Computed values

| Formula | Space group | Case | Functional | Result |
|---|---|---|---|---|
| Mg3CuZn2Sn3 | P3m1 | - | DFT-r2SCAN | magnetic moment 0.00 μB per atom |
| La3CuO | Cmcm | (130) face | DFT-r2SCAN | work function 2.63 eV |